First-principles data

crystal, symmetry, system, functional, remark, result, observed
In3Al5N7P, P3m1, "neutral In-on-Al antisite (site 5 of 5), 48-atom cell", mBEEF, -, DOS near E_F (about ±0.4 eV) 0.121 states/eV per atom, -
LaZn2As2, P-3m1, "(11-20) surface, 8.5 Å film", vdW-DF2, -, vacuum work function 3.81 eV, -
Cl₂I₄NbRb, P1̄, -, PET-OMAD-S (machine-learned potential), -, highest Γ-point phonon frequency of the simulation cell 322.3 cm^-1, -
(112̄0) RbSTl surface, P3m1, 6.4 Å film, DFT-PBEsol, -, ionization potential (IP) 3.93 eV, -
AgCu₃Rh₃, Cmcm, -, MACE-MPA-0 (machine-learned potential), -, ΔH_f 0.10 eV atom⁻¹, -
B₆MgSc₂, -, "(101̄0) thin film, about 14 Å thick ({11-20} on the underlying hexagonal axes), with Zr for the outermost Sc", DFT-r2SCAN, -, vacuum work function 3.78 eV, -
CuGaO₆Ti₂, R3, -, DFT-r2SCAN, -, calculated width of the largest electronic gap close to E_F 1.097 eV; calculated energy of the lowest unoccupied state relative to the highest occupied state 1.097 eV, -
2H-WS2, P63/mmc, -, r²SCAN0, -, calculated width of the largest electronic gap close to E_F 2.336 eV; calculated energy of the lowest unoccupied state relative to the highest occupied state 2.336 eV, "band gap = 1.32 eV (indirect, bulk)"
Pd8Te7Cl, Cm, close pair, MS0, doubtful: it includes the strain energy of another functional's geometry, pair association energy (negative favors association) -0.189 eV, -
RbNbS3, Cmc21, -, DFT-PBEsol, -, ΔH_f -1.11 eV atom⁻¹, -
PdSb₂U, P4/nmm, "neutral vacancy on the Pd sublattice (V(Pd)), 32-atom cell, from the pure elements", PET-OMat-S (machine-learned potential), -, formation energy 0.95 eV, -
BRh₂Zn, P2₁/m, "neutral vacancy on the Zn sublattice (V(Zn)), 32-atom cell", SOGGA11, -, DOS near E_F (about ±0.4 eV) 0.445 states/eV per atom, -
Al₄AsNP₂, Pmm2, "neutral vacancy on the P sublattice (V(P)) (site 2 of 2), 32-atom cell", DFT-r2SCAN, -, total spin moment per cell 0.999 μ_B; largest single-site spin moment (m_max) 0.032 μ_B, -
(100) Pt₇Sn₃ surface, C2/m, 22.8 Å film, DFT-PBEsol, -, calculated band gap 0.00 eV, -
BaPt₂Zn₄, P4₂/mnm, "Au substitutional on Pt (Au(Pt)), 1 in 8", PET-OMAD-S (machine-learned potential), -, energy of substitution 0.46 eV, -
(101̄0) B₆HfSc₂ surface, P6/mmm, 4.7 Å film, DFT-HSE06, doubtful: it includes the strain energy of another functional's geometry, E_surf 3.21 J m⁻², -
(100) CsH₄KPd surface, I4̄m2, 12.1 Å film, HISS+SOC, -, CBM depth below vacuum 1.44 eV, -
(001) LiN₂U surface, I4₁/amd, 13.8 Å film, PBEsol+D3(BJ), -, total magnetic moment per atom 0.25 μ_B/atom, -
Cu₆Pt, I4/mmm, "neutral vacancy on the Cu sublattice (V(Cu)) (site 3 of 3), 35-atom cell, Pt-rich", PET-OMat-S (machine-learned potential), -, formation energy 1.04 eV, -
RuRh2Co, P4/mmm, -, DFT-HSE06, -, DOS near E_F (about ±0.2 eV) 0.575 states/eV per atom; spin polarization P close to the Fermi level -27.69 %; largest single-site spin moment (m_max) 2.378 μ_B, -
CGe₃Si₂Sn₂, Cmm2, "neutral vacancy on the Si sublattice (V(Si)) (next to 1 C), 32-atom cell", DFT-r2SCAN, doubtful: the result may have an error that comes from the set-up or the analysis, average outward displacement of the defect's nearest neighbors 0.474 Å, -
Hf₂S₅SeTi, -, "neutral vacancy on the S sublattice (V(S)) (site 3 of 5) in a sheet, 27-atom cell, from the pure elements", DFT-r2SCAN, doubtful, formation energy 3.07 eV, -
Cu₂La₂O₅, Pbam, "Zn substitutional on Cu (Zn(Cu)), 1 in 8", DFT-PBEsol, -, energy of substitution -1.15 eV, -
MoSi, P4/nmm, "neutral B in an interstitial position (Bᵢ), 32-atom cell, Mo-rich", DFT-r2SCAN, -, formation energy 0.96 eV, -